wurtzite CoO(0001) with 5.7 bridging OH per nm² (a model of cobalt's native oxide) versus amorphous SiO2 with 4.1 OH per nm², initial uptake of MoCl5 after the inhibitor acetylacetone (enol) (100 Pa; a full layer wherever it stays), precursor at 10 Pa by transition-state theory on optB88-vdW//r2SCAN+rVV10 (no better than guessing on published processes) (remark: r2SCAN+rVV10 missed its lab check on sticking probabilities; first steps on ideal surfaces, not a film's selectivity; one patch of a glass that a learned potential made; the slab has a lower form; this approach missed its lab check on selectivity; this method nearly closes the oxide's gap; uptake on SiO2 may be too low; uptake on oxidised Co may be too high) => log10 of the uptake rate on oxidised Co over that on SiO2 (250 °C) 0.0